DFT results

DFT-HSE06 predicts that a substitutional palladium impurity at the gold site (Pd_{Au}) in Al₂AuZr in P4/mmm (1 in every 8 substituted) has a substitution energy of -0.50 eV. DFT-r2SCAN predicts that Ga₃In₃Zn₂ in C2/m has a density of states within about 0.4 eV of the Fermi level of 0.369 states/eV per atom.